Ca3PdAl3Ge2 (P-62m, No. 189) by SG4 => density of states within about 0.4 eV of the Fermi level 0.396 states/eV per atom
LaCo2SiP (I4mm), neutral Si vacancy, 25-atom cell by r2SCAN meta-GGA => density of states within about 0.4 eV of the Fermi level 0.637 states/eV per atom, spin polarisation near the Fermi level 5.29 %, net spin moment of the cell 6.769 μB, largest spin moment on one atom 0.767 μB
Ti2AlC MAX phase (P63/mmc, No. 194), vanadium replacing Ti, 1 in 16 by TM => density of states within about 0.4 eV of the Fermi level 0.391 states/eV per atom
zeta phase FeZn13, Ga_Zn (site 1 of 5), 3.85% Ga by BEEF-vdW => density of states within about 0.4 eV of the Fermi level 0.297 states/eV per atom
Sr2PtNi3Sb4 (P-4m2, No. 115), V_Sb^× (site 1 of 3), 30-atom cell by HSE06 hybrid DFT => density of states within about 0.4 eV of the Fermi level 0.418 states/eV per atom
Mg2Ge2S3Te3 (Cm, No. 8) by DFT (PBEsol) => density of states within about 0.4 eV of the Fermi level 0.272 states/eV per atom
ScZr2InN (P4/mmm), neutral In vacancy, 30-atom cell by DFT (PBEsol) => density of states within about 0.4 eV of the Fermi level 0.624 states/eV per atom
Ta8Pt (I4/mmm), neutral H interstitial, 27-atom cell by r2SCAN+SOC => density of states within about 0.4 eV of the Fermi level 0.742 states/eV per atom
Hf2PdSb3 (P-4m2, No. 115), Pt_Pd, 1 in 4 by r2SCAN meta-GGA => density of states within about 0.4 eV of the Fermi level 0.483 states/eV per atom
Pt6Zn8Al (R-3, No. 148) by HISS => density of states within about 0.4 eV of the Fermi level 0.312 states/eV per atom
Nb5Fe (P4/mmm, No. 123), Os_Fe, 1 in 4 by HSE06 hybrid DFT => density of states within about 0.4 eV of the Fermi level 0.791 states/eV per atom, spin polarisation near the Fermi level 7.44 %, net spin moment of the cell 1.402 μB, largest spin moment on one atom 2.684 μB
Cu7Ag (P-6m2, No. 187) by optB88-vdW => density of states within about 0.4 eV of the Fermi level 0.329 states/eV per atom, highest zone-centre vibration of the computed cell 252.9 cm⁻¹, energy of mixing from Ag and Cu in the P63/mmc structure 62.43 meV/atom
Ca2PtAl3 (R-3m, No. 166) by r2SCAN meta-GGA => density of states within about 0.4 eV of the Fermi level 0.418 states/eV per atom
Ti2Sn (P63/mmc), Pb substituting for Ti (11-fold site), 1 in 24 by HSE06 hybrid DFT => density of states within about 0.4 eV of the Fermi level 0.517 states/eV per atom
BaCuSn (P63/mmc), Au substituting for Cu, 1 in 8 by HSE06 hybrid DFT => density of states within about 0.4 eV of the Fermi level 0.569 states/eV per atom
PtAlO4 (I41md, No. 109), F_O (next to 2 Al and 1 Pt), 1 in 16 by N12 => density of states within about 0.4 eV of the Fermi level 0.423 states/eV per atom
A15 Nb3Au, Lu_Nb, 1 in 24 by DFT (PBEsol) => density of states within about 0.4 eV of the Fermi level 1.100 states/eV per atom
Zr2AuZn (I4/mmm) by HISS => density of states within about 0.4 eV of the Fermi level 0.767 states/eV per atom
PdCu4 (C2/m, No. 12), Au_Pd, 1 in 6 by HSE12 => density of states within about 0.4 eV of the Fermi level 0.218 states/eV per atom
Nb (Im-3m), Ce substituting for Nb, 1 in 32 by HSE06 hybrid DFT => density of states within about 0.4 eV of the Fermi level 1.144 states/eV per atom
RbO8 (P-1, No. 2), Ba_Rb, 16.7% Ba by v2-sregTM => density of states within about 0.4 eV of the Fermi level 0.372 states/eV per atom
BaMgAu (P-62m, No. 189) by AM05 => density of states within about 0.4 eV of the Fermi level 0.677 states/eV per atom
CaRh3Sn2 (P6mm, No. 183), Sn_Rh^×, 36-atom cell by r2SCAN+SOC => density of states within about 0.4 eV of the Fermi level 0.393 states/eV per atom
La2ScPt2 (P4/mbm) by r2SCAN meta-GGA => density of states within about 0.4 eV of the Fermi level 0.970 states/eV per atom